Calculations on antiperovskite Co4N (-3% equibiaxial strain in (111)) with DFT (r2SCAN) yield a net magnetization of 1.34 Bohr magnetons per atom. Calculations on Ir4Co (I4/m) with PBEsol+SOC yield a net magnetization of 0.31 Bohr magnetons per atom. Calculations on TaFe2Al (Fm-3m) (in the unit cell of VFe2Al) with hybrid DFT (HSE06) yield a net magnetization of 0.00 Bohr magnetons per atom. With DFT (r2SCAN), we obtain for WPt2Ni (I4/mmm) (on the lattice of TaPt2Ni) a net magnetization of 0.00 Bohr magnetons per atom. With WC, we obtain for VW2S4 (C2/m) a net magnetization of 0.39 Bohr magnetons per atom. Calculations on MgNiO2 (Pmmm) (under uniaxial strain of -1.5% in the [001] direction) with hybrid DFT (HSE06) yield a net magnetization of 0.00 Bohr magnetons per atom. Calculations on Ba3Fe2PbO9 (P-3m1) with DFT (LDA) (remark: not the ground state) yield a net magnetization of 0.50 Bohr magnetons per atom. With PBEsol+SOC, we obtain for Fe2Al3 (P-3m1) (remark: not the ground state) a net magnetization of 0.71 Bohr magnetons per atom. Calculations on V2MnFeRu4 (I4/mmm) with r²SCAN+rVV10 yield a net magnetization of 0.99 Bohr magnetons per atom. Calculations on ordered Fe2Al0.5Ga0.5B2 (C2/m) with r²SCAN+SOC yield a net magnetization of 0.60 Bohr magnetons per atom. With DFT-PBEsol, we obtain for Fe2InB2 (Cmmm) a net magnetization of 0.00 Bohr magnetons per atom. Experimentally, unstrained Ni3Al (L12, Pm-3m) has a saturation moment per atom of 0.0575 μB. Calculations on L12 Ni3Al (under uniaxial strain of +2% in the [001] direction) with WC yield a net magnetization of 0.10 Bohr magnetons per atom. Calculations on MnHfH6 (R-3m) with DFT (LDA) yield a net magnetization of 0.12 Bohr magnetons per atom. With DFT (r2SCAN), we obtain for MnHgCl2 (C2/m) (+0.8% biaxial strain in the (010) plane) a net magnetization of 0.00 Bohr magnetons per atom. Calculations on RuWO5 (I4mm) with r²SCAN+SOC yield a net magnetization of 0.21 Bohr magnetons per atom. With DFT (LDA), we obtain for FeIr7 (Fm-3m) (under an applied pressure of 20 GPa) (remark: not the ground state) a net magnetization of 0.00 Bohr magnetons per atom.